{"compound": "Mn2PdNiSb2", "space_group": "R3m", "system": "V substituting for Mn (4-fold site), under +2% of biaxial strain in the (0001) plane ({111} on the underlying cubic axes), 25% V", "method": "PBEsol", "density of states within about 0.4 eV of the Fermi level [states/eV per atom]": 0.472, "spin polarisation near the Fermi level [%]": 71.52, "net spin moment of the cell [μB]": 14, "largest spin moment on one atom [μB]": 3.798}
{"compound": "RuRh2Pt6", "space_group": "C2/m", "system": "neutral Pt vacancy (next to 6 Pt, 5 Rh and 1 Ru), 36-atom cell, from the pure elements", "method": "SCAN+rVV10", "remark": "doubtful: it includes the strain energy of another functional's geometry", "formation energy [eV]": 1.41}